DFT results

Compound & Symmetry & System & Method & Remark & Result \\
\hline
Ni$_2$Ca$_2$O$_5$ & P4/mmm, No. 123 & biaxially strained by +1.2% in the (110) plane & r2SCAN meta-GGA & - & DOS within ~0.2 eV of E$_F$ 0.426 states/eV per atom; energy difference ΔE with respect to the unstrained lattice 2.906 meV/atom; average in-plane stress (σ$_{xx}$ + σ$_{yy}$)/2 (tensile > 0) 3.494 GPa \\
Cu$_2$SiS$_4$ & I-42m, No. 121 & - & MACE-MPA-0 (machine-learned potential) & doubtful: it relaxed to a cell whose proportions differ from the given one's by over 8% & lowest zone-center optical phonon frequency (negative if imaginary) 93.68 cm-1 \\
AlFe$_4$Hf$_5$ & P4/mmm, No. 123 & - & DFT-LDA & - & cell volume per atom 15 A^3/atom \\
C4H10Se & P1 & - & HSE06+D3(BJ) & - & electron effective mass m* 0.98 m_0 \\
RuTi$_2$C & P6$_3$/mmc, No. 194 & - & r2SCAN meta-GGA & - & formation energy per atom -0.7 eV/atom \\
Zr$_6$Ge$_2$N & P-31m, No. 162 & biaxially strained by -1% in the (11-20) plane & HSE06 hybrid DFT & - & DOS within ~0.2 eV of E$_F$ 0.504 states/eV per atom; energy difference ΔE with respect to the unstrained lattice 0.458 meV/atom; average in-plane stress (σ$_{xx}$ + σ$_{yy}$)/2 (tensile > 0) -1.005 GPa \\
HfZr2Ag & P4/mmm & - & r2SCAN meta-GGA & - & unit-cell edge length a 3.186 Å; lattice constant c 8.420 Å; ρ 9.110 g/cm³; average nearest-neighbor distance 3.060 Å; shortest Ag–X distance (X in the first shell) 3.035 Å; longest Ag–X distance (X = first-shell neighbor) 3.186 Å \\
Sn$_2$Ge$_2$Si$_3$ & R3m, No. 160 & biaxially strained by -1.6% in the (0001) plane & BEEF-vdW & - & energy difference ΔE with respect to the unstrained lattice 5.910 meV/atom; average in-plane stress (σ$_{xx}$ + σ$_{yy}$)/2 (tensile > 0) -2.223 GPa \\
Cu$_3$AsS$_4$ & P-43m, No. 215 & +3% strain applied along the [001] axis & r2SCAN+D4 & - & DOS within ~0.2 eV of E$_F$ 0.283 states/eV per atom \\
C$_5$H$_8$Te$_3$ & C2/c, No. 15 & - & HSE06+D3 & - & first-shell ⟨d⟩ at the Te site 2.091 Å \\
CoCu7 & Fm-3m & - & PET-OMat-S (machine-learned potential) & not the ground state; without LO-TO splitting & ω$_{max}$(Γ) 260 cm-1 \\
Tl2LiGaF6 & Fm-3m & - & HSE06 hybrid DFT & - & cell volume per atom 14 A^3/atom \\
Li$_2$CdSiTe$_4$ & I-42m, No. 121 & - & r2SCAN meta-GGA & - & incompressibility 30 GPa \\
Al$_6$RuNi$_5$ & Cmmm, No. 65 & - & r2SCAN meta-GGA & - & computed E$_g$ 0.0 eV \\
HSbTe2 & C2/m & - & rev-vdW-DF2 & - & lowest zone-center optical phonon frequency (negative if imaginary) 35.45 cm-1; photon energy at which the absorption coefficient reaches 10 μm⁻¹ 1.344 eV; optical reflectivity at a wavelength of 589 nm 53.14 %; RI at 589 nm 4.864; extinction coefficient at 589 nm 2.670; RI at 193 nm 1.318 \\
ScGaO3 & C2/c & - & DFT (PBEsol) & - & computed E$_g$ 3.4 eV \\